Compound; Case; Method; Remark; Shortest bond length Si-N [Å]; Longest bond length Si-N [Å]; Bond length Si-Cl (to the adsorbate) [Å]
bare β-Si3N4(0001); "surface Si atom (bonded to 3 N, and to Cl of the adsorbate; 0.3 Å below the adsorbate-free surface's top heavy atom) beside intact adsorbed AlMe2Cl, coverage 0.67 per nm²"; r²SCAN+rVV10; "the surface is metastable, as it has a lower form; at best metastable, as a reacted form is lower"; 1.68; 1.76; 2.19